Task: estimate the PBEsol result for the (110) surface of L10 NiFe (P4/mmm) (8.7 Å film).
Answer: electronic density of states near the Fermi level (within about 0.2 eV) 0.906 states/eV per atom, spin polarisation near the Fermi level -52.28 % and maximum local spin moment 2.905 Bohr magnetons

Task: estimate the PBEsol result for TaSiC2 (P6_3mc, no. 186).
Answer: electronic density of states near the Fermi level (within about 0.2 eV) 0.344 states/eV per atom, VRH shear modulus G 101.0 GPa, Young's modulus (Voigt–Reuss–Hill average) 260.7 GPa, elastic modulus C11 393.0 GPa, elastic modulus C12 122.2 GPa and elastic modulus C13 124.3 GPa

Task: estimate the PBEsol result for a (100) slab of CuSbS2 (Pmn2_1, no. 31) (3.9 Å film) (remark: doubtful).
Answer: electronic density of states near the Fermi level (within about 0.2 eV) 0.088 states/eV per atom

Q: What does WC give for a (010) slab of Nb4As3P (Cm, no. 8) (8.5 Å film)?
A: The electronic density of states near the Fermi level (within about 0.2 eV) is 0.669 states/eV per atom.

Task: estimate the PBEsol result for a (110) slab of TaW (Cmme, no. 67) (5.2 Å film).
Answer: electronic density of states near the Fermi level (within about 0.2 eV) 1.220 states/eV per atom

Q: What does r2SCAN give for a (001) slab of RuRh (C2/m, no. 12) (8.2 Å film)?
A: The electronic density of states near the Fermi level (within about 0.2 eV) is 1.339 states/eV per atom.

Q: What does r²SCAN+rVV10 give for PdRu3 (Pm-3m, no. 221)?
A: The electronic density of states near the Fermi level (within about 0.2 eV) is 1.115 states/eV per atom and the mean Fermi velocity ⟨vF⟩ is 5.377 10⁵ m/s.

Task: estimate the LDA result for a (11-20) slab of MoSiC2 (P6_3mc, no. 186) (7.8 Å film).
Answer: electronic density of states near the Fermi level (within about 0.2 eV) 0.518 states/eV per atom

Task: estimate the PBEsol result for a (110) slab of TaB (about 11 Å thick).
Answer: electronic density of states near the Fermi level (within about 0.2 eV) 0.541 states/eV per atom

Task: estimate the AM05 result for MoCoNiCu (I-4m2, no. 119).
Answer: electronic density of states near the Fermi level (within about 0.2 eV) 0.803 states/eV per atom and mean Fermi velocity ⟨vF⟩ 2.754 10⁵ m/s

Q: What does LDA give for an ultrathin sheet of YVS6 (Pm, no. 6) (2 layers)?
A: The electronic density of states near the Fermi level (within about 0.2 eV) is 0.303 states/eV per atom.

Task: estimate the LDA result for a (0001) slab of Li3Al2 (R-3m, no. 166) (18.8 Å film).
Answer: electronic density of states near the Fermi level (within about 0.2 eV) 0.389 states/eV per atom

Task: estimate the PBEsol result for a (100) slab of Ba2PdO3 (about 10 Å thick).
Answer: electronic density of states near the Fermi level (within about 0.2 eV) 0.299 states/eV per atom

Task: estimate the LDA (VWN) result for an ultrathin sheet of ZrTe2 (P-3m1, no. 164) (3 layers).
Answer: electronic density of states near the Fermi level (within about 0.2 eV) 0.338 states/eV per atom

Q: What does revPBE+D3(BJ) give for a (0001) slab of Mg3Au (P6_3/mmc, no. 194) (12.7 Å film) (remark: doubtful)?
A: The electronic density of states near the Fermi level (within about 0.2 eV) is 0.315 states/eV per atom.

Q: What does optB88-vdW give for hcp Ti?
A: The electronic density of states near the Fermi level (within about 0.2 eV) is 1.031 states/eV per atom and the mean Fermi velocity ⟨vF⟩ is 2.639 10⁵ m/s.

Q: What does PBEsol give for a (110) slab of RuFe2Pd (P4/mmm, no. 123) (6.3 Å film) (remark: not the ground state; doubtful)?
A: The electronic density of states near the Fermi level (within about 0.2 eV) is 1.482 states/eV per atom.

Q: What does LDA give for a (100) slab of TiVO4 (I-4m2, no. 119) (7.5 Å film)?
A: The electronic density of states near the Fermi level (within about 0.2 eV) is 0.456 states/eV per atom, the spin polarisation near the Fermi level is 70.79 % and the maximum local spin moment is 0.980 Bohr magnetons.

Task: estimate the PBEsol result for NiSi (Pmmn).
Answer: electronic density of states near the Fermi level (within about 0.2 eV) 0.279 states/eV per atom and mean Fermi velocity ⟨vF⟩ 5.866 10⁵ m/s

Q: What does LDA give for CuSe (P4/nmm, no. 129)?
A: The electronic density of states near the Fermi level (within about 0.2 eV) is 0.671 states/eV per atom and the mean Fermi velocity ⟨vF⟩ is 4.588 10⁵ m/s.

Task: estimate the PBE result for VN (P6_3/mmc, no. 194).
Answer: electronic density of states near the Fermi level (within about 0.2 eV) 0.388 states/eV per atom

Task: estimate the LDA result for a (010) slab of TaGeSi (Fdd2, no. 43) (6.5 Å film).
Answer: electronic density of states near the Fermi level (within about 0.2 eV) 0.713 states/eV per atom

Task: estimate the RPBE result for a (0001) slab of Co (about 8 Å thick, with Fe for the outermost Co).
Answer: electronic density of states near the Fermi level (within about 0.2 eV) 1.060 states/eV per atom, spin polarisation near the Fermi level -61.41 % and maximum local spin moment 2.685 Bohr magnetons

Q: What does PBEsol give for a (110) slab of NbC (F-43m, no. 216) (6.8 Å film)?
A: The electronic density of states near the Fermi level (within about 0.2 eV) is 0.326 states/eV per atom.